Compound	Symmetry	Method	Remark	ΔHf [eV atom⁻¹]
ordered Sb2Se0.5Te2.5	#166	PBE+D3(BJ)	-	-0.2
LiNb2O5	#62	DFT-r2SCAN	-	-2.7
ZrZn3	#139	PET-MAD-S 1.6 (machine-learned potential)	-	-0.3
Ga2AlN3	#8	PBEsol+D3(BJ)	doubtful: it includes the strain energy of another functional's geometry	-0.9